{"compound": "CaCu2GeS4", "space_group": "I-42m", "method": "r2SCAN+rVV10", "formation energy [eV per atom]": -0.9}
{"compound": "MgCd₂Hf₃N₆", "space_group": "P31m, no. 157", "method": "rSCAN", "remark": "doubtful: it includes the strain energy of another functional's geometry", "mixing energy relative to MgHfN₂ and CdHfN₂ in the P3m1 structure [meV atom⁻¹]": 0.767}
{"compound": "HfRhNiZn (100) surface", "space_group": "I4̄m2, no. 119", "system": "t_film = 4.0 Å", "method": "AM05", "work function Φ [eV]": 3.8}
{"compound": "Mo₃WSeS₇", "space_group": "Cm, no. 8", "method": "r2SCAN+D3(BJ)-ATM", "remark": "doubtful: it includes the strain energy of another functional's geometry", "formation energy [eV per atom]": -1.0}
{"compound": "Y₇Au₂Te₂", "space_group": "Imm2, no. 44", "system": "point defect Se_Te (8-fold site), 1 out of 6", "method": "PBEsol", "average DOS within approximately ±0.4 eV of the Fermi level [states/eV per atom]": 0.960}
{"compound": "Pu₂Ni₂Sn (100) surface", "space_group": "P4/mbm, no. 127", "system": "t_film = 3.5 Å", "method": "optPBE-vdW", "remark": "not the ground state", "average DOS within approximately ±0.2 eV of the Fermi level [states/eV per atom]": 3.275, "spin polarization near EF [%]": 81.09, "max. atomic spin moment ms [Bohr magnetons]": 5.342}
{"compound": "La2Sc", "space_group": "R32", "system": "(10-10) surface, 7.1 Å film", "method": "HSE06", "average DOS within approximately ±0.2 eV of the Fermi level [states/eV per atom]": 1.249}
{"compound": "Ga₃Al₃P₅As", "space_group": "P2, no. 3", "system": "neutral point defect P_Al (next to 1 As and 3 P), 24-atom host supercell, chemical potentials taken from the elemental phases", "method": "PBEsol", "energy of formation [eV]": 2.8}
{"compound": "Sc2Ir6B", "space_group": "Fm-3m", "method": "optB88-vdW", "remark": "doubtful", "average DOS within approximately ±0.4 eV of the Fermi level [states/eV per atom]": 0.457}
{"compound": "Y3Ge2", "space_group": "P4/mbm", "system": "(100) surface, 3.8 Å film", "method": "HISS", "theoretical band gap Eg [eV]": 0.0}
{"compound": "NbWMo2", "space_group": "F-43m", "method": "r²SCAN", "remark": "doubtful", "average DOS within approximately ±0.4 eV of the Fermi level [states/eV per atom]": 0.488}
{"compound": "Na₂AgAuPb₂Se₄", "space_group": "P1̄, no. 2", "method": "HSE06", "mixing energy relative to NaAuPbSe₂ and NaAgPbSe₂ in the P2/c structure [meV atom⁻¹]": -2.427}
{"compound": "RbLiHgF₆", "space_group": "P312, no. 149", "method": "r²SCAN", "average DOS within approximately ±0.4 eV of the Fermi level [states/eV per atom]": 0.607}
{"compound": "V5Rh4Pd", "space_group": "P4/mmm", "system": "Ni substituting for Rh (site 1 of 2), 25% Ni", "method": "r²SCAN", "average DOS within approximately ±0.4 eV of the Fermi level [states/eV per atom]": 1.040}
{"compound": "CrNi7", "space_group": "Fm-3m", "system": "neutral Ni vacancy (next to 2 Cr and 10 Ni), 32-atom cell", "method": "r²SCAN", "average DOS within approximately ±0.4 eV of the Fermi level [states/eV per atom]": 1.216, "spin polarization near EF [%]": -26.71, "total magnetic moment per cell [Bohr magnetons]": 28.03, "max. atomic spin moment ms [Bohr magnetons]": 2.858}
{"compound": "Sr2Zn3O5", "space_group": "Immm", "system": "(010) surface, 4.2 Å film", "method": "PBEsol", "VBM depth below vacuum [eV]": 4.9}